transition-state theory on r²SCAN+rVV10 run on dimer-reconstructed Si(100)-(2×1) surface with each dimer atom capped by one Cl, etch step (*Ge)2SiCl2 + Cl2(g) → (*Ge)SiCl3 + *GeCl (Cl2 breaking the Si-Ge back bond; once the site has reacted with 1 Cl2; Ge in place of three of the site's Si neighbours), 1.18 nm² cell (remark: this method missed its lab check on barriers; a lower path may exist; includes the strain of a crowded layer) finished: log10 of the rate of crossing the barrier in s⁻¹ (from the gas at 1 Torr, per free site, 25 °C) = -5.1, log10 of the rate of crossing the barrier in s⁻¹ (from the gas at 1 Torr, per free site, 250 °C) = -2.0, log10 of the rate of crossing the barrier in s⁻¹ (from the gas at 1 Torr, per free site, 600 °C) = -0.1, log10 of the rate constant of crossing the barrier in s⁻¹ (from the adsorbed state, 25 °C) = 1.2, log10 of the rate constant of crossing the barrier in s⁻¹ (from the adsorbed state, 250 °C) = 5.7